DFT results

decomposition of adsorbed Ta(NH)I3 to adsorbed TaNI3 and adsorbed H on the nitrogen-terminated (10-11) face of ε-TaN by rev-vdW-DF2 (remark: a reactant or product has no intact minimum; further bonds break past the saddle) => N-H distance in the transition state (breaking bond) 1.29 Å, magnitude of the transition state's imaginary frequency (rigid slab) 1202 cm-1, net Bader charge on the adsorbate in the transition state -0.55 e
H–N bond scission of NH* to H* + N* over Ru(0001) by rev-vdW-DF2 => N-H distance in the transition state (breaking bond) 1.44 Å, magnitude of the transition state's imaginary frequency (rigid slab) 1217 cm-1, net Bader charge on the adsorbate in the transition state -0.75 e, zero-point correction to the forward barrier -0.16 eV
the reaction Ti(N(CH3)2)2(NH3)(Cp)* → Ti(N(CH3)2)2(NH2)(Cp)* + H* on N/Ti-terminated TiN(100) by rev-vdW-DF2 (remark: the barrier may be too low, as DFT didn't follow the whole path) => N-H distance in the transition state (breaking bond) 1.39 Å, magnitude of the transition state's imaginary frequency (rigid slab) 1249 cm-1, net Bader charge on the adsorbate in the transition state -0.63 e, zero-point correction to the forward barrier -0.17 eV
reaction N(CH3)2* + N2H4* → HN(CH3)2* + NH2NH* on the Hf/N-terminated HfN(100) surface by rev-vdW-DF2 (remark: the program warned about an electronic state) => N-H distance in the transition state (breaking bond) 1.24 Å, N-H distance in the transition state (forming bond) 1.40 Å, magnitude of the transition state's imaginary frequency (rigid slab) 829 cm-1, net Bader charge on the adsorbate in the transition state -0.77 e, zero-point correction to the forward barrier -0.09 eV